First-principles data

## Pd5Cu2Si [Pbam]
DFT-r2SCAN results
shear modulus: 53 GPa
Young's modulus: 146 GPa

## radium indium niobium oxide (Ra$_2$InNbO$_6$) [Fm$\bar{3}$m]
DFT-r2SCAN results
shear modulus: 84 GPa
Young's modulus: 213 GPa